Calculated properties

compound  symmetry  system  theory  remark  work function [eV]
orthorhombic HfZrAs2S2(100)  Imm2  5.3 Å thick film  GGA-PBEsol  -  3.62
tetragonal LaPd4Sn2(101)  I4/mcm  8.8 Å thick film  GGA-PBEsol  -  4.11
monoclinic Sr2CaZn9(100)  C2/m  13.5 Å thick film  GGA-PBEsol  -  2.96
HfTiNi2  -  (11-20) film, ~8 Å thick, indexed on the ordered crystal's axes  GGA-PBEsol  -  3.96
hexagonal BaFe2H6(10-11)  P6/mmm  12.3 Å thick film  HSE  -  3.42
tetragonal Nb5Te4(110)  I4/m  21.8 Å thick film  SOGGA  -  3.80
YbCuBi  P63mc  (10-10) surface, 15.9 Å film  r²SCAN+D4  -  4.09
rhombohedral V6Fe7(10-11)  R-3m  11.8 Å thick film  SOGGA  doubtful  4.06
monoclinic La3Pd2Sn4(010)  C2/m  4.7 Å thick film  SOGGA  -  3.12
Pt3Ni  -  (100) film, about 8 Å thick  r²SCAN  doubtful  5.45
Mn2Co4Ga2C  I4/mmm  (101) surface, 12.6 Å film  HSE  doubtful  4.49
monoclinic Ta2Mo3S10  Cm  sheet, layer count 2  r²SCAN+D3(BJ)  -  6.06
La2Pd2Sn  P4/mbm  (100) surface, 11.7 Å film  GGA-PBEsol  -  2.71
HfZr2TiN4  P3m1  (11-20) surface, 7.7 Å film  r²SCAN+SOC  -  3.88
tetragonal CaMnRuSi2(100)  I-4m2  7.9 Å thick film  r²SCAN  -  3.94
hexagonal CaYRh4Sn2(11-20)  P-6m2  6.7 Å thick film  r²SCAN+SOC  -  3.81
orthorhombic BaCuSn2(001)  Cmcm  4.6 Å thick film  MS-PBEl  -  3.17
rhombohedral Pt4B(0001)  R-3m  21.0 Å thick film  HSE  -  5.59
orthorhombic TiV6Mo5(010)  Cmmm  19.4 Å thick film  HSE  -  4.80
tetragonal FePt4Zn(110)  P4/mmm  5.8 Å thick film  r²SCAN  -  5.20
tetragonal SrMg2Y(110)  P4/mmm  8.4 Å thick film  HSE  -  3.11
Ag6Al  -  (101) film, about 9 Å thick ({771} on the underlying cubic axes)  GAM  -  4.05
IrAuSn4  P4/mmm  (101) surface, 7.5 Å film  r²SCAN+SOC  -  4.36
orthorhombic MgNb2S4(100)  Pnnm  14.3 Å thick film  r²SCAN  -  4.67